[DFT-PBE] GaSb₂P₃ (I4̄m2): formation energy per atom = 0.17 eV atom⁻¹
[DFT-PBEsol] wurtzite germanium carbide, wurtzite input cell: formation energy per atom = 0.36 eV atom⁻¹
[DFT-r2SCAN] CrMnB₈ (C2/m) (remark: doubtful: it includes the strain energy of another functional's geometry): formation energy per atom = -0.23 eV atom⁻¹
[DFT-PBEsol] ordered Ga₁.₅Al₀.₅NAs (P3m1): formation energy per atom = -0.25 eV atom⁻¹
[DFT-PBEsol] TlRbNiF₄ (I4mm): formation energy per atom = -2.00 eV atom⁻¹
[DFT-PBEsol] HfCr2N3 (I4/mmm): formation energy per atom = -0.99 eV atom⁻¹
[DFT (LDA)] ordered InAl₀.₅Ga₀.₅O₃ (R3) (remark: doubtful: it includes the strain energy of another functional's geometry): formation energy per atom = -2.24 eV atom⁻¹
[DFT-PBE] NbW₃CrN₅ (P3m1): formation energy per atom = -0.36 eV atom⁻¹